Calculated properties

optB88-vdW//r2SCAN+rVV10 predicts that HfCl4 adsorbed on a full inhibitor layer of acetone (bound by acetone → C3H5O* + ½ H2; 4.7 per nm²) on bare W(110) (1.48 nm² cell) (remark: not checked against measurements; the adsorbed precursor has a lower state, perhaps behind a barrier) has a molecular adsorption energy (negative if bound) of -0.56 eV.
r2SCAN+rVV10 gives the reaction O-[C3H9Si]* + Hf(NMe2)4 → O-Hf(NMe2)3* + [C3H9Si]NMe2 (Hf(NMe2)4 = tetrakis(dimethylamido)hafnium) at a full inhibitor layer of (dimethylamino)trimethylsilane (bound by SiMe3(NMe2) → SiC3H9* + C2H6N*; 1.1 per nm²) on 0.25 ML O(hcp)/Ru(0001) in the (2×2) phase (supercell area of 1.76 nm²) (remark: an unconfirmed saddle) a Si–N distance between the reacting atoms in the transition state of 2.50 Å, a Hf–O distance between the reacting atoms in the transition state of 2.17 Å, a Si–O distance between the reacting atoms in the transition state of 1.69 Å and a Hf–N distance between the reacting atoms in the transition state of 2.16 Å.
transition-state theory on optB88-vdW//r2SCAN+rVV10 predicts that the reaction MoO2Cl2 → MoOCl2* + O* at a full inhibitor layer of aniline (bound by aniline → C6H6N* + ½ H2; 3.0 per nm²) on clean Rh(111) surface (0.99 nm² supercell, gas pressure 10 Pa) (remark: not checked against measurements; an unconfirmed saddle; its electronic state is in doubt; r2SCAN+rVV10's magnetism here may be an artefact; with estimated vibrations) has a log10 of the rate constant from the adsorbed state in s⁻¹ at 400 °C of 2.7.
r2SCAN+rVV10 predicts that an inhibitor layer of phenol (bound by phenol → C6H5O* + ½ H2) on clean TiN (100) facet (supercell area of 1.78 nm²) (remark: this method missed its lab check on layers' densities and losses; its electronic state is in doubt) has a saturation packing density, limited by available sites or by a loss of over 1.3 eV in energy gain relative to the first molecule of 5.6 molecules per nm².
transition-state theory on optB88-vdW//r2SCAN+rVV10 gives H2 adsorbed on Si(100)-(2×1), with one H on each dimer atom, carrying the product of Mo(C6H6)2 → Mo(C6H6)* + C6H6 (1.18 nm² supercell, gas pressure 10 Pa) (remark: not checked against measurements; a bond of the adsorbed molecule is much longer than in the gas; the precursor's own reaction is doubtful) a log10(θ) at adsorption-desorption equilibrium for the intact molecule, 250 °C, reactions ignored of -4.8.
transition-state theory on optB88-vdW//r2SCAN+rVV10 gives the reaction [C6H5O]* + HfCl4 → Cl* + [C6H5O]HfCl3 at a full inhibitor layer of phenol (bound by phenol → C6H5O* + H*; 1.7 per nm²), less one molecule per cell, on amorphous Si3N4 film surface with NH2 and NH site densities of 4.3 and 4.3 nm⁻², respectively (1.16 nm² supercell, gas pressure 10 Pa) (remark: not checked against measurements; an unconfirmed saddle; its edge-sharing tetrahedra may be unusually reactive; one patch of a glass that a learned potential made; the slab has a lower form; with estimated vibrations) a log10(net TOF / s⁻¹) at 150 °C, without competing reactions of -12.9, a log10(net TOF / s⁻¹) at 250 °C, without competing reactions of -7.9 and a log10(net TOF / s⁻¹) at 350 °C, without competing reactions of -4.6.
transition-state theory on optB88-vdW//r2SCAN+rVV10 predicts that H2 adsorbed on a full inhibitor layer of butyltrihydroxysilane (bound by Si(nBu)(OH)3 → SiC4H11O3* + H*; 2.8 per nm²) on methylated amorphous SiO2 with 2.8 × 10¹⁴ Si-CH3/cm² and 1.4 × 10¹⁴ OH/cm² (SiOCH model) (1.45 nm² supercell, gas pressure 10 Pa) (remark: r2SCAN+rVV10 missed its lab check on layers' densities and losses; one patch of a glass that a learned potential made; the slab may have a lower form) has a log10(θ) at adsorption-desorption equilibrium for the intact molecule, 250 °C, reactions ignored of -6.9.
rev-vdW-DF2//r2SCAN+rVV10 predicts that the reaction Ru(chd)(cymene·H)* + H2 → RuH(chd)* + cymene·H2 (with further changes of bonds) on amorphous WO3 with 4.1 OH per nm² (a model of tungsten's native oxide), carrying the product of O-H* + Ru(cymene)(chd) → O-Ru(chd)(cymene·H)* (supercell area of 1.46 nm²) (remark: not checked against measurements; a lower path may exist; one patch of a glass that a learned potential made) has an E_TS − E_IS, with the adsorbed state as initial state (IS) of 1.06 eV and an apparent barrier (transition state vs. separated reactants) of 0.98 eV.
transition-state theory on HSE06-D3(BJ)//r2SCAN+rVV10 (no better than guessing on published processes) gives the initial uptake of bis(acetylacetonato)dioxomolybdenum with no inhibitor on Si(100)-(2×1), with one H on each dimer atom versus amorphous Si3N4 with 4.3 NH2 and 4.3 NH per nm² (precursor at 10 Pa) (remark: r2SCAN+rVV10 missed its lab check on sticking probabilities; first steps on ideal surfaces, not a film's selectivity; one patch of a glass that a learned potential made; the slab has a lower form; this approach missed its lab check on selectivity; uptake on Si3N4 may be too low) a log10 of the uptake rate on H-terminated Si normalized to that on Si3N4 at 150 °C of -4.4, a log10 of the uptake rate on H-terminated Si normalized to that on Si3N4 at 250 °C of -4.4 and a log10 of the uptake rate on H-terminated Si normalized to that on Si3N4 at 350 °C of -3.7.
transition-state theory on optB88-vdW//r2SCAN+rVV10 predicts that the reaction MoF6 → MoF4* + F* + F* at a full inhibitor layer of butylphosphonic acid (bound by BuPO3H2 → PC4H10O3* + ½ H2; 5.9 per nm²), less one molecule per cell, on clean Mo(110) surface (1.54 nm² supercell, gas pressure 10 Pa) (remark: not checked against measurements; each molecule is taken to wait as the bound ion; from a constrained structure, not a true saddle; its electronic state is in doubt; other bonds change too; the adsorbed precursor is ionized, so this holds only at about one per cell; the reference layer relaxed to a lower form; the top may be a constrained point on the way into the layer; with estimated vibrations) has a log10 of the rate constant from the adsorbed state in s⁻¹ at 400 °C of -12.0.
optB88-vdW//r2SCAN+rVV10 predicts that (cyclopentadienyl)tris(dimethylamido)hafnium adsorbed on a full inhibitor layer of (dimethylamino)dimethyl(octyl)silane (bound by SiMe2(nOct)(NMe2) → SiC12H28N* + ½ H2; 1.3 per nm²), less one molecule per cell, on clean Cu(111) surface (supercell area of 1.48 nm²) (remark: not checked against measurements) has a molecular adsorption energy (negative if bound) of -1.60 eV.
r2SCAN+rVV10 predicts that the reaction MoO2Br* + H2 → (MoO2Br·H2)* (with its H-H bond parted) on hydroxylated m-ZrO2(-111) with 4.5 nm⁻² bridging OH, after O-H* + MoO2Br2 → O-MoO2Br* + HBr (supercell area of 1.33 nm²) (remark: not checked against measurements) has an E_TS − E_IS, with the adsorbed state as initial state (IS) of 1.72 eV and an apparent barrier (transition state vs. separated reactants) of 1.53 eV.